Computed values

cubic yttrium sesquioxide, Si substituting for Y (Si_Y); DFT-r2SCAN; metastable ε(+/0) − E_v 4.15 eV; metastable ε(0/−) − E_v 3.70 eV
quartz (silicon(IV) oxide) (P3_221, trigonal), Si vacancy complexed with As substituting for Si (V_Si–As_Si); DFT-r2SCAN (remark: As_Si–v_Si(-1) has rearranged away from the named sites; the host may rearrange around As_Si–v_Si(-1)); metastable ε(−/2−) − E_v 4.09 eV
β-trisilicon tetranitride (P6_3/m, hexagonal), O substituting for N complexed with C substituting for Si (O_N–C_Si); DFT-r2SCAN (remark: C_Si–O_N(-7) can rearrange into a lower defect; the host may rearrange around C_Si–O_N(-7); C_Si–O_N(-7) may not be converged; some electrons of C_Si–O_N(-7) may be the host's own); metastable ε(6−/7−) − E_v 4.91 eV
sapphire (aluminum(III) oxide), Si substituting for Al complexed with C substituting for O (Si_Al–C_O); DFT-HSE06; metastable ε(4+/3+) − E_v 1.39 eV; metastable E_c − ε(4+/3+) 6.71 eV; metastable ε(−/2−) − E_v 7.92 eV; metastable E_c − ε(−/2−) 0.19 eV; metastable ε(2−/3−) − E_v 7.19 eV; metastable E_c − ε(2−/3−) 0.92 eV